Simulation summary

Q: What does r²SCAN give for the (010) surface of K2MgS2 (space group Ibam)?
A: The specific surface energy is 0.2 J m⁻².

Task: estimate the r2SCAN+rVV10 result for a (110)-oriented monoclinic Cu2Ga2STe3 surface (space group C2).
Answer: specific surface energy 0.5 J m⁻²

Q: What does r2SCAN+rVV10 give for the (111) surface of Tl5Nb2S4Br9 (space group Immm)?
A: The specific surface energy is 0.3 J m⁻².

Q: What does r²SCAN give for the (010) face of cementite (CFe3) (space group Pnma)?
A: The specific surface energy is 2.1 J m⁻².

Task: estimate the r²SCAN result for a (0001)-oriented rhombohedral InO6SbZn2 surface (space group R3) (remark: may be polar).
Answer: specific surface energy 1.4 J m⁻²

Q: What does r²SCAN give for a (111)-oriented orthorhombic AlCuTa surface (space group Amm2)?
A: The specific surface energy is 2.5 J m⁻².

Task: estimate the r²SCAN result for the (111) surface of Zr3Ga3C (space group Fd-3m).
Answer: specific surface energy 1.4 J m⁻²

Q: What does r2SCAN+U give for a (11-20)-oriented hexagonal CrNbO6Sr2 surface (space group P63/mmc)?
A: The specific surface energy is 1.3 J m⁻².

Task: estimate the r²SCAN result for a (111)-oriented tetragonal GaNi6Ti surface (space group P4/mmm).
Answer: specific surface energy 2.5 J m⁻²

Task: estimate the r²SCAN result for the (11-20) surface of MgCd4Se5 (space group P3m1).
Answer: specific surface energy 0.4 J m⁻²

Task: estimate the r²SCAN result for a (104)-oriented tetragonal Co4Sc3Ta surface (space group P4/mmm).
Answer: specific surface energy 2.0 J m⁻²

Task: estimate the r²SCAN result for a (201)-oriented orthorhombic Pt2Ti3Zn surface (space group Pmma).
Answer: specific surface energy 2.1 J m⁻²

Q: What does r2SCAN+U give for a (115)-oriented orthorhombic Cu2MoO4 surface (space group Fddd) (remark: perhaps lowered by a distortion)?
A: The specific surface energy is 0.2 J m⁻².

Q: What does r²SCAN give for a (110)-oriented monoclinic Sc2Si4V3 surface (space group P21/c)?
A: The specific surface energy is 2.2 J m⁻².

Task: estimate the r²SCAN result for the (201) surface of CoS2 (space group Pa-3).
Answer: specific surface energy 0.8 J m⁻²

Q: What does r2SCAN+rVV10 give for a (114)-oriented tetragonal Hg4S2SeTe surface (space group I-42m)?
A: The specific surface energy is 0.3 J m⁻².

Task: estimate the r2SCAN+rVV10 result for a (10-14)-oriented rhombohedral BrCa2P surface (space group R-3m).
Answer: specific surface energy 0.6 J m⁻²

Q: What does r²SCAN give for a (11-2)-oriented monoclinic Fe7Ge3 surface (space group C2/m)?
A: The specific surface energy is 1.4 J m⁻².

Task: estimate the r²SCAN result for a (211)-oriented cubic O12Sn5Sr3 surface (space group Ia-3d).
Answer: specific surface energy 0.6 J m⁻²

Q: What does r²SCAN give for a (100)-oriented orthorhombic CaO3Ti surface?
A: The specific surface energy is 1.1 J m⁻².

Task: estimate the r²SCAN result for a (112)-oriented monoclinic Mn2Se4Tl surface (space group P2/m).
Answer: specific surface energy 0.2 J m⁻²

Q: What does r²SCAN give for a (310)-oriented monoclinic Ge2Rb2S5 surface (space group C2/c)?
A: The specific surface energy is 0.2 J m⁻².

Q: What does r²SCAN give for the (010) surface of Bi5O2S5 (space group C2/m)?
A: The specific surface energy is 0.2 J m⁻².

Task: estimate the r²SCAN result for the (100) surface of Mo5Ge3 (space group I4/mcm).
Answer: specific surface energy 1.7 J m⁻²